Computed values

compound	symmetry	system	method	remark	formation energy [eV atom⁻¹]
RuGe	P6<sub>3</sub>/mmc	started as NiAs type	PBE	doubtful: it includes the strain energy of another functional's geometry	-0.09
Sn<sub>5</sub>S<sub>2</sub>Se<sub>3</sub>	R-3m	-	PBE	-	-0.42
NbGaSr<sub>2</sub>O<sub>6</sub>	P4/mmm	-	MACE-MPA-0 (machine-learned potential)	-	-2.77
GaSe	-	nanosheet	PBE+D4	-	-0.48
Y<sub>2</sub>Sr<sub>2</sub>CP<sub>2</sub>	P-6m2	-	PET-MAD-S 1.6 (machine-learned potential)	-	-0.71
NbZrSr<sub>2</sub>O<sub>6</sub>	I4/m	-	PBE	-	-3.06
SnPbCO	P3m1	-	MACE-MPA-0 (machine-learned potential)	doubtful: it includes the strain energy of another functional's geometry	0.02
Hf<sub>2</sub>CaSrO<sub>6</sub>	I-42m	-	r²SCAN+rVV10	doubtful: it includes the strain energy of another functional's geometry	-3.78
RuHfN<sub>2</sub>	P-6m2	-	PBEsol	-	-0.34
MoTi<sub>2</sub>TaCN<sub>3</sub>	P3m1	-	PBEsol	doubtful: it includes the strain energy of another functional's geometry	-0.97
MoReS4	P-6m2	-	r2SCAN	doubtful: it includes the strain energy of another functional's geometry	-0.65
TiSTe	P6<sub>3</sub>mc	-	MACE-MPA-0 (machine-learned potential)	doubtful: it includes the strain energy of another functional's geometry	-0.92